DFT results

Task: estimate the HSE06+SOC result for holes in La<sub>2</sub>SnO<sub>5</sub> in Pnma, No. 62 (remark: The holes are so heavy that they may hop rather than move in bands, which the calculation assumes).
Answer: 900 K Seebeck coefficient when doped to 1e+18 carriers per cubic centimeter 844 μV/K, 900 K Seebeck coefficient when doped to 1e+19 carriers per cubic centimeter 646 μV/K, 900 K Seebeck coefficient when doped to 1e+20 carriers per cubic centimeter 448 μV/K and 900 K Seebeck coefficient when doped to 1e+21 carriers per cubic centimeter 250 μV/K

Q: What does HSE06+SOC give for n-type conduction in kesterite Cu₂ZnGeS₄?
A: The 900 K Seebeck coefficient when doped to 1e+18 carriers per cubic centimeter is -568 μV/K, the 900 K Seebeck coefficient when doped to 1e+19 carriers per cubic centimeter is -375 μV/K, the 900 K Seebeck coefficient when doped to 1e+20 carriers per cubic centimeter is -209 μV/K and the 900 K Seebeck coefficient when doped to 1e+21 carriers per cubic centimeter is -90 μV/K.

Task: estimate the HSE06+SOC result for CB electrons in YBiS<sub>3</sub> in P2<sub>1</sub>/m, No. 11.
Answer: 900 K Seebeck coefficient when doped to 1e+18 carriers per cubic centimeter -699 μV/K, 900 K Seebeck coefficient when doped to 1e+19 carriers per cubic centimeter -501 μV/K, 900 K Seebeck coefficient when doped to 1e+20 carriers per cubic centimeter -304 μV/K and 900 K Seebeck coefficient when doped to 1e+21 carriers per cubic centimeter -113 μV/K

Task: estimate the r2SCAN+SOC result for holes in BaSr<sub>2</sub>Sb<sub>2</sub> in P-3m1, No. 164 (remark: The undoped crystal's own electrons and holes change the coefficient by 10 μV/K or more up to 10¹⁸ per cm³ at 900 K, and the second set's often at heavier doping and lower temperature too. Those values hang on the gap, and on giving electrons and holes the same relaxation time. r2SCAN usually makes a gap too narrow. HSE06 gives these bands a gap of 1.58 eV).
Answer: 900 K Seebeck coefficient when doped to 1e+18 carriers per cubic centimeter 712 μV/K, 900 K Seebeck coefficient when doped to 1e+19 carriers per cubic centimeter 525 μV/K, 900 K Seebeck coefficient when doped to 1e+20 carriers per cubic centimeter 330 μV/K and 900 K Seebeck coefficient when doped to 1e+21 carriers per cubic centimeter 150 μV/K

Q: What does r2SCAN+SOC give for electrons in K2CdCr2O8·2H2O in P-1?
A: The 900 K Seebeck coefficient when doped to 1e+18 carriers per cubic centimeter is -806 μV/K, the 900 K Seebeck coefficient when doped to 1e+19 carriers per cubic centimeter is -608 μV/K, the 900 K Seebeck coefficient when doped to 1e+20 carriers per cubic centimeter is -409 μV/K and the 900 K Seebeck coefficient when doped to 1e+21 carriers per cubic centimeter is -211 μV/K.

Q: What does r2SCAN+SOC give for holes in Li<sub>4</sub>P<sub>4</sub>O<sub>8</sub>N<sub>4</sub>H<sub>4</sub>·4H<sub>2</sub>O in P-1, No. 2 (remark: The holes are so heavy that they may hop rather than move in bands, which the calculation assumes)?
A: The 900 K Seebeck coefficient when doped to 1e+18 carriers per cubic centimeter is 750 μV/K, the 900 K Seebeck coefficient when doped to 1e+19 carriers per cubic centimeter is 551 μV/K, the 900 K Seebeck coefficient when doped to 1e+20 carriers per cubic centimeter is 351 μV/K and the 900 K Seebeck coefficient when doped to 1e+21 carriers per cubic centimeter is 139 μV/K.

Q: What does HSE06+SOC give for CB electrons in ZnIn<sub>2</sub>TeS<sub>3</sub> in P1, No. 1?
A: The 900 K Seebeck coefficient when doped to 1e+18 carriers per cubic centimeter is -438 μV/K, the 900 K Seebeck coefficient when doped to 1e+19 carriers per cubic centimeter is -247 μV/K and the 900 K Seebeck coefficient when doped to 1e+20 carriers per cubic centimeter is -100 μV/K.

Task: estimate the r2SCAN+SOC result for holes in Cu<sub>2</sub>ZrS<sub>3</sub> in C2/m, No. 12 (remark: The undoped crystal's own electrons and holes change the coefficient by 10 μV/K or more up to 10¹⁸ per cm³ at 600 K and up to 10¹⁹ at 900 K, and the second set's often at heavier doping and lower temperature too. Those values, of which some even have their sign reversed, hang on the gap, and on giving electrons and holes the same relaxation time. r2SCAN usually makes a gap too narrow. HSE06 gives these bands a gap of 1.39 eV).
Answer: 900 K Seebeck coefficient when doped to 1e+18 carriers per cubic centimeter -143 μV/K, 900 K Seebeck coefficient when doped to 1e+19 carriers per cubic centimeter 256 μV/K, 900 K Seebeck coefficient when doped to 1e+20 carriers per cubic centimeter 382 μV/K and 900 K Seebeck coefficient when doped to 1e+21 carriers per cubic centimeter 198 μV/K

Task: estimate the HSE06+SOC result for CB electrons in half-Heusler LiGaSi.
Answer: 900 K Seebeck coefficient when doped to 1e+18 carriers per cubic centimeter 39 μV/K, 900 K Seebeck coefficient when doped to 1e+19 carriers per cubic centimeter -306 μV/K, 900 K Seebeck coefficient when doped to 1e+20 carriers per cubic centimeter -250 μV/K and 900 K Seebeck coefficient when doped to 1e+21 carriers per cubic centimeter -122 μV/K

Task: estimate the r2SCAN+SOC result for electrons in Al4B6O15 in R3.
Answer: 900 K Seebeck coefficient when doped to 1e+18 carriers per cubic centimeter -573 μV/K, 900 K Seebeck coefficient when doped to 1e+19 carriers per cubic centimeter -375 μV/K, 900 K Seebeck coefficient when doped to 1e+20 carriers per cubic centimeter -188 μV/K and 900 K Seebeck coefficient when doped to 1e+21 carriers per cubic centimeter -46 μV/K

Task: estimate the HSE06+SOC result for holes in Bi<sub>5</sub>CuS<sub>8</sub> in C2, No. 5.
Answer: 900 K Seebeck coefficient when doped to 1e+18 carriers per cubic centimeter -88 μV/K, 900 K Seebeck coefficient when doped to 1e+19 carriers per cubic centimeter 30 μV/K, 900 K Seebeck coefficient when doped to 1e+20 carriers per cubic centimeter 259 μV/K and 900 K Seebeck coefficient when doped to 1e+21 carriers per cubic centimeter 106 μV/K

Q: What does r2SCAN+SOC give for holes in CoAsS in Pmn21 (remark: The undoped crystal's own electrons and holes change the coefficient by 10 μV/K or more up to 10¹⁹ per cm³ at 300 K, up to 10²⁰ at 600 K and up to 10²⁰ at 900 K, and the second set's often at heavier doping and lower temperature too. Those values hang on the gap, and on giving electrons and holes the same relaxation time. r2SCAN usually makes a gap too narrow. HSE06 gives these bands a gap of 0.78 eV)?
A: The 900 K Seebeck coefficient when doped to 1e+18 carriers per cubic centimeter is 16 μV/K, the 900 K Seebeck coefficient when doped to 1e+19 carriers per cubic centimeter is 26 μV/K, the 900 K Seebeck coefficient when doped to 1e+20 carriers per cubic centimeter is 97 μV/K and the 900 K Seebeck coefficient when doped to 1e+21 carriers per cubic centimeter is 66 μV/K.

Q: What does r2SCAN+SOC give for CB electrons in NbV<sub>3</sub>O<sub>10</sub> in P-4m2, No. 115?
A: The 900 K Seebeck coefficient when doped to 1e+18 carriers per cubic centimeter is -745 μV/K, the 900 K Seebeck coefficient when doped to 1e+19 carriers per cubic centimeter is -548 μV/K, the 900 K Seebeck coefficient when doped to 1e+20 carriers per cubic centimeter is -350 μV/K and the 900 K Seebeck coefficient when doped to 1e+21 carriers per cubic centimeter is -154 μV/K.

Q: What does HSE06+SOC give for CB electrons in wurtzite AlSb?
A: The 900 K Seebeck coefficient when doped to 1e+18 carriers per cubic centimeter is -728 μV/K, the 900 K Seebeck coefficient when doped to 1e+19 carriers per cubic centimeter is -530 μV/K, the 900 K Seebeck coefficient when doped to 1e+20 carriers per cubic centimeter is -333 μV/K and the 900 K Seebeck coefficient when doped to 1e+21 carriers per cubic centimeter is -145 μV/K.

Q: What does HSE06+SOC give for holes in CdIn4Sb4Se in R3m?
A: The 900 K Seebeck coefficient when doped to 1e+18 carriers per cubic centimeter is -62 μV/K, the 900 K Seebeck coefficient when doped to 1e+19 carriers per cubic centimeter is 129 μV/K and the 900 K Seebeck coefficient when doped to 1e+20 carriers per cubic centimeter is 128 μV/K.

Q: What does HSE06+SOC give for holes in RbOH·H<sub>2</sub>O in Cmc2<sub>1</sub>, No. 36 (remark: The holes are so heavy that they may hop rather than move in bands, which the calculation assumes)?
A: The 900 K Seebeck coefficient when doped to 1e+18 carriers per cubic centimeter is 932 μV/K, the 900 K Seebeck coefficient when doped to 1e+19 carriers per cubic centimeter is 733 μV/K, the 900 K Seebeck coefficient when doped to 1e+20 carriers per cubic centimeter is 535 μV/K and the 900 K Seebeck coefficient when doped to 1e+21 carriers per cubic centimeter is 336 μV/K.

Q: What does HSE06+SOC give for holes in SrAl<sub>2</sub>O<sub>4</sub> in P2<sub>1</sub>, No. 4 (remark: The holes are so heavy that they may hop rather than move in bands, which the calculation assumes)?
A: The 900 K Seebeck coefficient when doped to 1e+18 carriers per cubic centimeter is 829 μV/K, the 900 K Seebeck coefficient when doped to 1e+19 carriers per cubic centimeter is 630 μV/K, the 900 K Seebeck coefficient when doped to 1e+20 carriers per cubic centimeter is 432 μV/K and the 900 K Seebeck coefficient when doped to 1e+21 carriers per cubic centimeter is 238 μV/K.

Task: estimate the HSE06+SOC result for holes in BaSr<sub>3</sub>Ca<sub>2</sub>Mo<sub>2</sub>O<sub>12</sub> in R3m, No. 160.
Answer: 900 K Seebeck coefficient when doped to 1e+18 carriers per cubic centimeter 838 μV/K, 900 K Seebeck coefficient when doped to 1e+19 carriers per cubic centimeter 639 μV/K, 900 K Seebeck coefficient when doped to 1e+20 carriers per cubic centimeter 441 μV/K and 900 K Seebeck coefficient when doped to 1e+21 carriers per cubic centimeter 243 μV/K

Q: What does r2SCAN+SOC give for holes in half-Heusler TaCoSn (remark: The undoped crystal's own electrons and holes change the coefficient by 10 μV/K or more up to 10¹⁸ per cm³ at 900 K, and the second set's often at heavier doping and lower temperature too. Those values hang on the gap, and on giving electrons and holes the same relaxation time. HSE06 gives these bands a gap of 1.44 eV)?
A: The 900 K Seebeck coefficient when doped to 1e+18 carriers per cubic centimeter is 544 μV/K, the 900 K Seebeck coefficient when doped to 1e+19 carriers per cubic centimeter is 675 μV/K, the 900 K Seebeck coefficient when doped to 1e+20 carriers per cubic centimeter is 483 μV/K and the 900 K Seebeck coefficient when doped to 1e+21 carriers per cubic centimeter is 288 μV/K.

Q: What does HSE06+SOC give for holes in CdIn2SnAs4 in I-42m?
A: The 900 K Seebeck coefficient when doped to 1e+18 carriers per cubic centimeter is -81 μV/K, the 900 K Seebeck coefficient when doped to 1e+19 carriers per cubic centimeter is 332 μV/K, the 900 K Seebeck coefficient when doped to 1e+20 carriers per cubic centimeter is 236 μV/K and the 900 K Seebeck coefficient when doped to 1e+21 carriers per cubic centimeter is 104 μV/K.

Task: estimate the r2SCAN+SOC result for holes in BaMg<sub>2</sub>(AsO<sub>4</sub>)<sub>2</sub> in R-3, No. 148.
Answer: 900 K Seebeck coefficient when doped to 1e+18 carriers per cubic centimeter 829 μV/K, 900 K Seebeck coefficient when doped to 1e+19 carriers per cubic centimeter 631 μV/K, 900 K Seebeck coefficient when doped to 1e+20 carriers per cubic centimeter 433 μV/K and 900 K Seebeck coefficient when doped to 1e+21 carriers per cubic centimeter 237 μV/K

Q: What does HSE06+SOC give for CB electrons in Ag<sub>2</sub>GeO<sub>3</sub> in Cmc2<sub>1</sub>, No. 36?
A: The 900 K Seebeck coefficient when doped to 1e+18 carriers per cubic centimeter is -507 μV/K, the 900 K Seebeck coefficient when doped to 1e+19 carriers per cubic centimeter is -313 μV/K and the 900 K Seebeck coefficient when doped to 1e+20 carriers per cubic centimeter is -137 μV/K.

Q: What does r2SCAN+SOC give for holes in Pd<sub>3</sub>S in Cmcm, No. 63 (remark: The undoped crystal's own electrons and holes change the coefficient by 10 μV/K or more up to 10²¹ per cm³ at 300 K, up to 10²¹ at 600 K and up to 10²¹ at 900 K, and the second set's often at heavier doping and lower temperature too. Those values, of which some even have their sign reversed, hang on the overlap, and on giving electrons and holes the same relaxation time. r2SCAN can close a real gap. HSE06 gives these bands no gap)?
A: The 900 K Seebeck coefficient when doped to 1e+18 carriers per cubic centimeter is -14 μV/K, the 900 K Seebeck coefficient when doped to 1e+19 carriers per cubic centimeter is -14 μV/K, the 900 K Seebeck coefficient when doped to 1e+20 carriers per cubic centimeter is -13 μV/K and the 900 K Seebeck coefficient when doped to 1e+21 carriers per cubic centimeter is -6 μV/K.

Q: What does r2SCAN+SOC give for holes in LaCuOSe in P4/nmm, No. 129?
A: The 900 K Seebeck coefficient when doped to 1e+18 carriers per cubic centimeter is 708 μV/K, the 900 K Seebeck coefficient when doped to 1e+19 carriers per cubic centimeter is 510 μV/K, the 900 K Seebeck coefficient when doped to 1e+20 carriers per cubic centimeter is 316 μV/K and the 900 K Seebeck coefficient when doped to 1e+21 carriers per cubic centimeter is 139 μV/K.

Q: What does HSE06+SOC give for holes in K3AuO in Pm-3m?
A: The 900 K Seebeck coefficient when doped to 1e+18 carriers per cubic centimeter is 819 μV/K, the 900 K Seebeck coefficient when doped to 1e+19 carriers per cubic centimeter is 681 μV/K, the 900 K Seebeck coefficient when doped to 1e+20 carriers per cubic centimeter is 484 μV/K and the 900 K Seebeck coefficient when doped to 1e+21 carriers per cubic centimeter is 284 μV/K.

Task: estimate the r2SCAN+SOC result for CB electrons in aluminate sodalite Sr<sub>4</sub>Al<sub>6</sub>O<sub>12</sub>S.
Answer: 900 K Seebeck coefficient when doped to 1e+18 carriers per cubic centimeter -530 μV/K, 900 K Seebeck coefficient when doped to 1e+19 carriers per cubic centimeter -333 μV/K and 900 K Seebeck coefficient when doped to 1e+20 carriers per cubic centimeter -152 μV/K

Task: estimate the HSE06+SOC result for CB electrons in Sr<sub>3</sub>Bi<sub>2</sub> in R-3, No. 148.
Answer: 900 K Seebeck coefficient when doped to 1e+18 carriers per cubic centimeter 73 μV/K, 900 K Seebeck coefficient when doped to 1e+19 carriers per cubic centimeter -26 μV/K, 900 K Seebeck coefficient when doped to 1e+20 carriers per cubic centimeter -148 μV/K and 900 K Seebeck coefficient when doped to 1e+21 carriers per cubic centimeter -63 μV/K

Q: What does r2SCAN+SOC give for CB electrons in Li<sub>2</sub>CaTa<sub>2</sub>O<sub>7</sub> in Cmcm, No. 63?
A: The 900 K Seebeck coefficient when doped to 1e+18 carriers per cubic centimeter is -645 μV/K, the 900 K Seebeck coefficient when doped to 1e+19 carriers per cubic centimeter is -447 μV/K, the 900 K Seebeck coefficient when doped to 1e+20 carriers per cubic centimeter is -250 μV/K and the 900 K Seebeck coefficient when doped to 1e+21 carriers per cubic centimeter is -72 μV/K.

Q: What does HSE06+SOC give for holes in Na<sub>2</sub>BaMg(PO<sub>4</sub>)<sub>2</sub> in P-3, No. 147?
A: The 900 K Seebeck coefficient when doped to 1e+18 carriers per cubic centimeter is 861 μV/K, the 900 K Seebeck coefficient when doped to 1e+19 carriers per cubic centimeter is 663 μV/K, the 900 K Seebeck coefficient when doped to 1e+20 carriers per cubic centimeter is 464 μV/K and the 900 K Seebeck coefficient when doped to 1e+21 carriers per cubic centimeter is 265 μV/K.

Task: estimate the HSE06+SOC result for CB electrons in Ba<sub>3</sub>PdAl<sub>10</sub>O<sub>20</sub> in C2/m, No. 12 (remark: The electrons are so heavy that they may hop rather than move in bands, which the calculation assumes).
Answer: 900 K Seebeck coefficient when doped to 1e+18 carriers per cubic centimeter -793 μV/K, 900 K Seebeck coefficient when doped to 1e+19 carriers per cubic centimeter -594 μV/K, 900 K Seebeck coefficient when doped to 1e+20 carriers per cubic centimeter -396 μV/K and 900 K Seebeck coefficient when doped to 1e+21 carriers per cubic centimeter -201 μV/K

Q: What does HSE give for CB electrons in PrAlH<sub>6</sub> in R-3m, No. 166?
A: The 900 K Seebeck coefficient when doped to 1e+18 carriers per cubic centimeter is -637 μV/K, the 900 K Seebeck coefficient when doped to 1e+19 carriers per cubic centimeter is -441 μV/K, the 900 K Seebeck coefficient when doped to 1e+20 carriers per cubic centimeter is -261 μV/K and the 900 K Seebeck coefficient when doped to 1e+21 carriers per cubic centimeter is -117 μV/K.

Q: What does HSE06+SOC give for holes in BiTaO<sub>4</sub> in Pnc2, No. 30?
A: The 900 K Seebeck coefficient when doped to 1e+18 carriers per cubic centimeter is 819 μV/K, the 900 K Seebeck coefficient when doped to 1e+19 carriers per cubic centimeter is 620 μV/K, the 900 K Seebeck coefficient when doped to 1e+20 carriers per cubic centimeter is 422 μV/K and the 900 K Seebeck coefficient when doped to 1e+21 carriers per cubic centimeter is 227 μV/K.